Calculated properties

With r²SCAN+rVV10, we obtain for Na2PaHfTe4 in No. 10 a dNN(Hf–Te) of 2.95 Å, a dNN(Pa–Te) of 3.08 Å and a dNN(Na–Te) of 3.10 Å. With r²SCAN+rVV10, we obtain for K4Y3SbSe8 in No. 166 a dNN(Y–Se) of 2.88 Å, a dNN(Sb–Se) of 2.89 Å and a dNN(K–Se) of 3.27 Å. With DFT-r2SCAN, we obtain for WNiPd in No. 63 a dNN(W–Ni) of 2.53 Å and a dNN(W–Pd) of 2.64 Å. Calculations on La2OsO5 in No. 87 with DFT-r2SCAN yield a dNN(Os–O) of 1.93 Å and a dNN(La–O) of 2.41 Å.